First-principles data

crystal	system	functional	remark	result
2×1-reconstructed Si(100) with both atoms of each dimer terminated by one H apiece	reaction Si-H* + PH2(tBu) → Si-PH(tBu)* + H2 (PH2(tBu) = (tert-butyl)phosphine), slab cell with a surface area of 1.18 nm²	HSE06-D3(BJ)//r2SCAN+rVV10	not checked against measurements; the gaseous product is hardly bound there	energy of the adsorbed products relative to the separated reactants -0.22 eV
aqueous-phase reaction of F⁻ with the tin silicate model cluster Si(OH)3–OSn(OH)3 that breaks the Si–O bond	3 extra explicit H2O, [etchant] = 1 M, associative alternative to the lowest pathway found	LC-ωPBE-D3(BJ)/SMD//B3LYP-D4	this method missed its lab check; the metal has fewer neighbors than in many solids, so may react far more easily than its film; the metal may hold too few waters; forms with a further bridge, which can be much lower, were left out	activation free energy at 25 °C (largest rise from the reactants or any earlier minimum) 75.5 kJ mol⁻¹
polar orthorhombic (Pca21) ZrO2 with Zn on 3.12% of the cation sites and compensating vacancies on 1.56% of the O sites	fully relaxed, one Zr31ZnO63 special quasirandom structure (SQS), single-domain, x_1 along the long axis and x_3 along P, with P referenced to fluorite	HSE	not checked against measurements	piezoelectric coefficient d33 -1.1 pm/V; piezoelectric coefficient d31 -4.4 pm/V; piezoelectric coefficient d32 -2.8 pm/V; piezoelectric coefficient d15 -3.9 pm/V; piezoelectric coefficient d24 7.4 pm/V; effective piezoelectric coefficient d33,f of a clamped film along c -3.17 pm/V
amorphous SiO2 with 4.1 Si-CH3 per nm²	F atom (bonded to Si of the surface) of reacted BF3 (split into CH3BF2 (with CH3 from the slab, with no bond to the surface) and F (on Si)), coverage 0.69 per nm²	PBEsol ΔSCF on r2SCAN+rVV10 geometries	not checked against measurements; one small patch, and a learned potential made the glass; other products may be lower	ΔBE(F 1s) vs. F bonded to B in BF3(g) -3.18 eV
the second intermediate in the aqueous cleavage of the Si-N bond of Si(OH)3-NH2 (a cluster model of silicon nitride) by F⁻	4 further explicit waters, etchant at 1 mol/L, associative path; at this point: adduct	B3LYP-D4/C-PCM	-	d(Si–N) for the bond to the leaving group 1.967 Å; new Si–F bond length 1.716 Å; angle subtended at the central atom by the added group and the leaving group 175 °
CuCl2(001) surface	reaction Cu* + 2 Cl* + CH3OH(g) → Cu vacancy + CuCl(OCH3)(g) + HCl(g) at a top Cu atom (originally bonded to 4 Cl), A = 1.67 nm² per surface cell	rev-vdW-DF2//r2SCAN+rVV10	r2SCAN+rVV10 missed its lab check on which materials etch; a lower magnetic state may exist; its electronic state is in doubt	overall ΔE per removed atom 3.28 eV
isolated neutral K–Ge diatomic system	ΔE = E_pair − ΣE_atom, lowest electronic state identified	scalar-relativistic PBE0	not checked against measurements	V(r = 1.1 Å) 70.48 eV; V(r = 1.2 Å) 47.27 eV; V(r = 1.3 Å) 31.86 eV; V(r = 1.4 Å) 21.68 eV; V(r = 1.5 Å) 14.91 eV; V(r = 1.6 Å) 10.37 eV
tetragonal (P42/nmc) HfO2 with Sc on 12.5% of the cation sites and F on 6.25% of the anion sites	stress-free, one quasi-random Hf28Sc4O60F4 cell	r2SCAN+rVV10	not checked against measurements; the tetragonal cell is distorted, and is tetragonal only on average	Hill average of the bulk modulus, KH 192 GPa; Hill-averaged shear modulus 79 GPa